Calculated properties

We ran DFT-PBE on CdCsAs in #129 and found that its crystallographic density Dx is 5.31 g cm⁻³ and its cohesive energy per atom is 1.89 eV/atom. When CrTiH4 in #123 is calculated with DFT (r2SCAN), the crystallographic density Dx is 4.13 g cm⁻³, the decomposition energy (negative if stable) is -3 meV/atom, the cohesive energy per atom is 3.20 eV/atom and the total DOS at the Fermi energy is 0.24 per eV per atom.